Computed values

formula	symmetry	functional	result
Ba2Sr2Zn3	R-3m	DFT (r2SCAN)	avg. Bader vol. (Ba) 37.7 Å3; avg. Bader vol. (Sr) 24.3 Å3; avg. Bader vol. (Zn) 42.9 Å3
La3AlC3	Pmma, no. 51	r²SCAN+rVV10	imaginary part of the interband dielectric function at 0.5 eV 26; imaginary part of the interband dielectric function at 0.75 eV 21; imaginary part of the interband dielectric function at 1 eV 17; imaginary part of the interband dielectric function at 1.25 eV 15; imaginary part of the interband dielectric function at 1.5 eV 15; imaginary part of the interband dielectric function at 2 eV 12